DFT results

- α-cristobalite SiO2(101) with 4.9 single silanols per nm², C atom (in CH3Cl3Ta; bonded to 3 H and Ta) of the adsorbed product of the step O-TaCl4* + AlMe3 → O-TaMeCl3* + AlMe2Cl (earlier: TaCl5 binds at O-H and loses Cl as HCl), coverage 0.61 per nm²: r²SCAN+rVV10 (remark: the product may have lower forms) bond length C-H 1.09 Å, bond length C-Ta 2.11 Å, height above the adsorbate-free surface's top heavy atom 2.7 Å